Simulation summary

orthorhombic HgZnSe2 in Pna21, no. 33; r²SCAN+rVV10; lattice thermal conductivity along a at 300 K by the Boltzmann equation in r2SCAN: 0.76 W/(m K); lattice thermal conductivity along b at 300 K by the Boltzmann equation in r2SCAN: 0.78 W/(m K); lattice thermal conductivity along c at 300 K by the Boltzmann equation in r2SCAN: 0.73 W/(m K); free path beyond which half of the heat is carried at 300 K by the Boltzmann equation in r2SCAN: 12.1 nm; mean lattice thermal conductivity with one isotope of each element at 300 K by the Boltzmann equation in r2SCAN: 0.76 W/(m K); share of the heat-carrying phonons' scattering that is by four-phonon collisions at 300 K by the Boltzmann equation in r2SCAN: 30.1 %
monoclinic La3Cu3BiSb3 in C2, no. 5; r2SCAN; lattice thermal conductivity along a at 300 K by the Boltzmann equation in r2SCAN: 2.21 W/(m K); lattice thermal conductivity along b at 300 K by the Boltzmann equation in r2SCAN: 2.10 W/(m K); lattice thermal conductivity along c at 300 K by the Boltzmann equation in r2SCAN: 2.20 W/(m K); free path beyond which half of the heat is carried at 300 K by the Boltzmann equation in r2SCAN: 31.3 nm; mean lattice thermal conductivity with one isotope of each element at 300 K by the Boltzmann equation in r2SCAN: 2.19 W/(m K); share of the heat-carrying phonons' scattering that is by four-phonon collisions at 300 K by the Boltzmann equation in r2SCAN: 5.5 %
tetragonal BaLa2ZnS5 in I4/mcm, no. 140; r2SCAN; lattice thermal conductivity along a at 300 K by the Boltzmann equation in r2SCAN: 1.39 W/(m K); lattice thermal conductivity along b at 300 K by the Boltzmann equation in r2SCAN: 1.39 W/(m K); lattice thermal conductivity along c at 300 K by the Boltzmann equation in r2SCAN: 1.40 W/(m K); free path beyond which half of the heat is carried at 300 K by the Boltzmann equation in r2SCAN: 17.3 nm; mean lattice thermal conductivity with one isotope of each element at 300 K by the Boltzmann equation in r2SCAN: 1.40 W/(m K); share of the heat-carrying phonons' scattering that is by four-phonon collisions at 300 K by the Boltzmann equation in r2SCAN: 8.7 %
GeSbSe in C2/m; r²SCAN+rVV10; lattice thermal conductivity along a at 300 K by the Boltzmann equation in r2SCAN: 1.23 W/(m K); lattice thermal conductivity along b at 300 K by the Boltzmann equation in r2SCAN: 5.80 W/(m K); lattice thermal conductivity along c at 300 K by the Boltzmann equation in r2SCAN: 2.49 W/(m K); free path beyond which half of the heat is carried at 300 K by the Boltzmann equation in r2SCAN: 25.3 nm; mean lattice thermal conductivity with one isotope of each element at 300 K by the Boltzmann equation in r2SCAN: 3.24 W/(m K); share of the heat-carrying phonons' scattering that is by four-phonon collisions at 300 K by the Boltzmann equation in r2SCAN: 19.0 %
CuGa3As2Te2 in P-4m2; r²SCAN+rVV10; lattice thermal conductivity along a at 300 K by the Boltzmann equation in r2SCAN: 15.66 W/(m K); lattice thermal conductivity along b at 300 K by the Boltzmann equation in r2SCAN: 15.66 W/(m K); lattice thermal conductivity along c at 300 K by the Boltzmann equation in r2SCAN: 9.88 W/(m K); free path beyond which half of the heat is carried at 300 K by the Boltzmann equation in r2SCAN: 95.5 nm; mean lattice thermal conductivity with one isotope of each element at 300 K by the Boltzmann equation in r2SCAN: 14.10 W/(m K); share of the heat-carrying phonons' scattering that is by four-phonon collisions at 300 K by the Boltzmann equation in r2SCAN: 12.3 %
CdZnTeS in Cc; r2SCAN; lattice thermal conductivity along a at 300 K by the Boltzmann equation in r2SCAN: 6.18 W/(m K); lattice thermal conductivity along b at 300 K by the Boltzmann equation in r2SCAN: 5.91 W/(m K); lattice thermal conductivity along c at 300 K by the Boltzmann equation in r2SCAN: 6.27 W/(m K); free path beyond which half of the heat is carried at 300 K by the Boltzmann equation in r2SCAN: 153.2 nm; mean lattice thermal conductivity with one isotope of each element at 300 K by the Boltzmann equation in r2SCAN: 6.34 W/(m K); share of the heat-carrying phonons' scattering that is by four-phonon collisions at 300 K by the Boltzmann equation in r2SCAN: 17.3 %
monoclinic AuAlSnTe4 in C2, no. 5; r²SCAN+rVV10; lattice thermal conductivity along a at 300 K by the Boltzmann equation in r2SCAN: 1.30 W/(m K); lattice thermal conductivity along b at 300 K by the Boltzmann equation in r2SCAN: 1.92 W/(m K); lattice thermal conductivity along c at 300 K by the Boltzmann equation in r2SCAN: 0.56 W/(m K); free path beyond which half of the heat is carried at 300 K by the Boltzmann equation in r2SCAN: 20.7 nm; mean lattice thermal conductivity with one isotope of each element at 300 K by the Boltzmann equation in r2SCAN: 1.27 W/(m K); share of the heat-carrying phonons' scattering that is by four-phonon collisions at 300 K by the Boltzmann equation in r2SCAN: 14.5 %
kyanite (Al2SiO5); r2SCAN; lattice thermal conductivity along a at 300 K by the Boltzmann equation in r2SCAN: 24.40 W/(m K); lattice thermal conductivity along b at 300 K by the Boltzmann equation in r2SCAN: 21.96 W/(m K); lattice thermal conductivity along c at 300 K by the Boltzmann equation in r2SCAN: 24.09 W/(m K); free path beyond which half of the heat is carried at 300 K by the Boltzmann equation in r2SCAN: 85.5 nm; mean lattice thermal conductivity with one isotope of each element at 300 K by the Boltzmann equation in r2SCAN: 23.47 W/(m K); share of the heat-carrying phonons' scattering that is by four-phonon collisions at 300 K by the Boltzmann equation in r2SCAN: 2.2 %; vs lab value: thermal conductivity = 14.2 W/(m K) (kyanite, polycrystal, 298 K), thermal conductivity = 14.16 W/(m K) (kyanite, 293 K)
monoclinic Sn3S4 in C2/m, no. 12; r²SCAN+rVV10; lattice thermal conductivity along a at 300 K by the Boltzmann equation in r2SCAN: 1.21 W/(m K); lattice thermal conductivity along b at 300 K by the Boltzmann equation in r2SCAN: 2.20 W/(m K); lattice thermal conductivity along c at 300 K by the Boltzmann equation in r2SCAN: 0.66 W/(m K); free path beyond which half of the heat is carried at 300 K by the Boltzmann equation in r2SCAN: 6.4 nm; mean lattice thermal conductivity with one isotope of each element at 300 K by the Boltzmann equation in r2SCAN: 1.33 W/(m K); share of the heat-carrying phonons' scattering that is by four-phonon collisions at 300 K by the Boltzmann equation in r2SCAN: 17.4 %
hexagonal TlSbO3 in P6322, no. 182; r²SCAN+rVV10; lattice thermal conductivity along a at 300 K by the Boltzmann equation in r2SCAN: 4.59 W/(m K); lattice thermal conductivity along b at 300 K by the Boltzmann equation in r2SCAN: 4.59 W/(m K); lattice thermal conductivity along c at 300 K by the Boltzmann equation in r2SCAN: 0.63 W/(m K); free path beyond which half of the heat is carried at 300 K by the Boltzmann equation in r2SCAN: 8.9 nm; mean lattice thermal conductivity with one isotope of each element at 300 K by the Boltzmann equation in r2SCAN: 3.30 W/(m K); share of the heat-carrying phonons' scattering that is by four-phonon collisions at 300 K by the Boltzmann equation in r2SCAN: 9.0 %
orthorhombic HfSnO4 in P21212, no. 18; r2SCAN; lattice thermal conductivity along a at 300 K by the Boltzmann equation in r2SCAN: 15.26 W/(m K); lattice thermal conductivity along b at 300 K by the Boltzmann equation in r2SCAN: 14.65 W/(m K); lattice thermal conductivity along c at 300 K by the Boltzmann equation in r2SCAN: 9.10 W/(m K); free path beyond which half of the heat is carried at 300 K by the Boltzmann equation in r2SCAN: 63.5 nm; mean lattice thermal conductivity with one isotope of each element at 300 K by the Boltzmann equation in r2SCAN: 13.16 W/(m K); share of the heat-carrying phonons' scattering that is by four-phonon collisions at 300 K by the Boltzmann equation in r2SCAN: 2.7 %
monoclinic AgAuAs2Te2 in P21, no. 4; r²SCAN+rVV10 (remark: without scattering by electrons); lattice thermal conductivity along a at 300 K by the Boltzmann equation in r2SCAN: 1.60 W/(m K); lattice thermal conductivity along b at 300 K by the Boltzmann equation in r2SCAN: 1.86 W/(m K); lattice thermal conductivity along c at 300 K by the Boltzmann equation in r2SCAN: 0.34 W/(m K); mean lattice thermal conductivity with one isotope of each element at 300 K by the Boltzmann equation in r2SCAN: 1.27 W/(m K); lattice thermal conductivity in its best direction at 300 K by the Boltzmann equation in r2SCAN: 1.86 W/(m K)
tetragonal Al2BiP in I-42d, no. 122; r²SCAN+rVV10; lattice thermal conductivity along a at 300 K by the Boltzmann equation in r2SCAN: 24.13 W/(m K); lattice thermal conductivity along b at 300 K by the Boltzmann equation in r2SCAN: 24.13 W/(m K); lattice thermal conductivity along c at 300 K by the Boltzmann equation in r2SCAN: 20.27 W/(m K); free path beyond which half of the heat is carried at 300 K by the Boltzmann equation in r2SCAN: 748.4 nm; mean lattice thermal conductivity with one isotope of each element at 300 K by the Boltzmann equation in r2SCAN: 22.84 W/(m K); share of the heat-carrying phonons' scattering that is by four-phonon collisions at 300 K by the Boltzmann equation in r2SCAN: 9.7 %
γ-tantalum oxynitride; r2SCAN; lattice thermal conductivity along a at 300 K by the Boltzmann equation in r2SCAN: 6.73 W/(m K); lattice thermal conductivity along b at 300 K by the Boltzmann equation in r2SCAN: 12.30 W/(m K); lattice thermal conductivity along c at 300 K by the Boltzmann equation in r2SCAN: 6.79 W/(m K); free path beyond which half of the heat is carried at 300 K by the Boltzmann equation in r2SCAN: 44.6 nm; mean lattice thermal conductivity with one isotope of each element at 300 K by the Boltzmann equation in r2SCAN: 8.63 W/(m K); share of the heat-carrying phonons' scattering that is by four-phonon collisions at 300 K by the Boltzmann equation in r2SCAN: 7.0 %
MgSi10C10 in R3m; r2SCAN; lattice thermal conductivity along a at 300 K by the Boltzmann equation in r2SCAN: 138.60 W/(m K); lattice thermal conductivity along b at 300 K by the Boltzmann equation in r2SCAN: 138.60 W/(m K); lattice thermal conductivity along c at 300 K by the Boltzmann equation in r2SCAN: 50.55 W/(m K); free path beyond which half of the heat is carried at 300 K by the Boltzmann equation in r2SCAN: 94.2 nm; mean lattice thermal conductivity with one isotope of each element at 300 K by the Boltzmann equation in r2SCAN: 127.92 W/(m K); share of the heat-carrying phonons' scattering that is by four-phonon collisions at 300 K by the Boltzmann equation in r2SCAN: 4.4 %
tetragonal KMgSb in P4/nmm, no. 129; r²SCAN+rVV10; lattice thermal conductivity along a at 300 K by the Boltzmann equation in r2SCAN: 5.35 W/(m K); lattice thermal conductivity along b at 300 K by the Boltzmann equation in r2SCAN: 5.35 W/(m K); lattice thermal conductivity along c at 300 K by the Boltzmann equation in r2SCAN: 1.88 W/(m K); free path beyond which half of the heat is carried at 300 K by the Boltzmann equation in r2SCAN: 31.3 nm; mean lattice thermal conductivity with one isotope of each element at 300 K by the Boltzmann equation in r2SCAN: 4.27 W/(m K); share of the heat-carrying phonons' scattering that is by four-phonon collisions at 300 K by the Boltzmann equation in r2SCAN: 10.3 %
trigonal CuBe3AlO5 in P3m1, no. 156; r2SCAN; lattice thermal conductivity along a at 300 K by the Boltzmann equation in r2SCAN: 115.66 W/(m K); lattice thermal conductivity along b at 300 K by the Boltzmann equation in r2SCAN: 115.66 W/(m K); lattice thermal conductivity along c at 300 K by the Boltzmann equation in r2SCAN: 34.32 W/(m K); free path beyond which half of the heat is carried at 300 K by the Boltzmann equation in r2SCAN: 52.8 nm; mean lattice thermal conductivity with one isotope of each element at 300 K by the Boltzmann equation in r2SCAN: 90.96 W/(m K); share of the heat-carrying phonons' scattering that is by four-phonon collisions at 300 K by the Boltzmann equation in r2SCAN: 5.2 %
tetragonal LiZnGaGeP2S2 in P-421m, no. 113; r2SCAN; lattice thermal conductivity along a at 300 K by the Boltzmann equation in r2SCAN: 18.23 W/(m K); lattice thermal conductivity along b at 300 K by the Boltzmann equation in r2SCAN: 18.23 W/(m K); lattice thermal conductivity along c at 300 K by the Boltzmann equation in r2SCAN: 16.59 W/(m K); free path beyond which half of the heat is carried at 300 K by the Boltzmann equation in r2SCAN: 307.9 nm; mean lattice thermal conductivity with one isotope of each element at 300 K by the Boltzmann equation in r2SCAN: 18.41 W/(m K); share of the heat-carrying phonons' scattering that is by four-phonon collisions at 300 K by the Boltzmann equation in r2SCAN: 7.7 %
tetragonal BeGeP2 in I-42d, no. 122; r2SCAN; lattice thermal conductivity along a at 300 K by the Boltzmann equation in r2SCAN: 66.40 W/(m K); lattice thermal conductivity along b at 300 K by the Boltzmann equation in r2SCAN: 66.40 W/(m K); lattice thermal conductivity along c at 300 K by the Boltzmann equation in r2SCAN: 69.90 W/(m K); free path beyond which half of the heat is carried at 300 K by the Boltzmann equation in r2SCAN: 523.5 nm; mean lattice thermal conductivity with one isotope of each element at 300 K by the Boltzmann equation in r2SCAN: 80.68 W/(m K); share of the heat-carrying phonons' scattering that is by four-phonon collisions at 300 K by the Boltzmann equation in r2SCAN: 5.4 %
monoclinic Cu2AgSnP7 in P21, no. 4; r2SCAN; lattice thermal conductivity along a at 300 K by the Boltzmann equation in r2SCAN: 1.88 W/(m K); lattice thermal conductivity along b at 300 K by the Boltzmann equation in r2SCAN: 1.71 W/(m K); lattice thermal conductivity along c at 300 K by the Boltzmann equation in r2SCAN: 1.72 W/(m K); free path beyond which half of the heat is carried at 300 K by the Boltzmann equation in r2SCAN: 44.5 nm; mean lattice thermal conductivity with one isotope of each element at 300 K by the Boltzmann equation in r2SCAN: 1.84 W/(m K); share of the heat-carrying phonons' scattering that is by four-phonon collisions at 300 K by the Boltzmann equation in r2SCAN: 12.7 %
trigonal Ca4Ta2O9 in P-3c1, no. 165; r2SCAN; lattice thermal conductivity along a at 300 K by the Boltzmann equation in r2SCAN: 4.74 W/(m K); lattice thermal conductivity along b at 300 K by the Boltzmann equation in r2SCAN: 4.74 W/(m K); lattice thermal conductivity along c at 300 K by the Boltzmann equation in r2SCAN: 5.08 W/(m K); free path beyond which half of the heat is carried at 300 K by the Boltzmann equation in r2SCAN: 44.0 nm; mean lattice thermal conductivity with one isotope of each element at 300 K by the Boltzmann equation in r2SCAN: 4.90 W/(m K); share of the heat-carrying phonons' scattering that is by four-phonon collisions at 300 K by the Boltzmann equation in r2SCAN: 3.8 %
cubic LiMoO2 in F-43m, no. 216; r2SCAN; lattice thermal conductivity along a at 300 K by the Boltzmann equation in r2SCAN: 12.73 W/(m K); lattice thermal conductivity along b at 300 K by the Boltzmann equation in r2SCAN: 12.73 W/(m K); lattice thermal conductivity along c at 300 K by the Boltzmann equation in r2SCAN: 12.73 W/(m K); free path beyond which half of the heat is carried at 300 K by the Boltzmann equation in r2SCAN: 68.7 nm; mean lattice thermal conductivity with one isotope of each element at 300 K by the Boltzmann equation in r2SCAN: 13.06 W/(m K); share of the heat-carrying phonons' scattering that is by four-phonon collisions at 300 K by the Boltzmann equation in r2SCAN: 3.8 %
monoclinic CdIn2GeN4 in Pc, no. 7; r2SCAN; lattice thermal conductivity along a at 300 K by the Boltzmann equation in r2SCAN: 28.00 W/(m K); lattice thermal conductivity along b at 300 K by the Boltzmann equation in r2SCAN: 26.57 W/(m K); lattice thermal conductivity along c at 300 K by the Boltzmann equation in r2SCAN: 32.79 W/(m K); free path beyond which half of the heat is carried at 300 K by the Boltzmann equation in r2SCAN: 259.2 nm; mean lattice thermal conductivity with one isotope of each element at 300 K by the Boltzmann equation in r2SCAN: 30.32 W/(m K); share of the heat-carrying phonons' scattering that is by four-phonon collisions at 300 K by the Boltzmann equation in r2SCAN: 5.0 %
monoclinic KTlGa2Te3 in C2/m, no. 12; r²SCAN+rVV10; lattice thermal conductivity along a at 300 K by the Boltzmann equation in r2SCAN: 0.73 W/(m K); lattice thermal conductivity along b at 300 K by the Boltzmann equation in r2SCAN: 0.61 W/(m K); lattice thermal conductivity along c at 300 K by the Boltzmann equation in r2SCAN: 0.49 W/(m K); free path beyond which half of the heat is carried at 300 K by the Boltzmann equation in r2SCAN: 9.3 nm; mean lattice thermal conductivity with one isotope of each element at 300 K by the Boltzmann equation in r2SCAN: 0.60 W/(m K); share of the heat-carrying phonons' scattering that is by four-phonon collisions at 300 K by the Boltzmann equation in r2SCAN: 19.8 %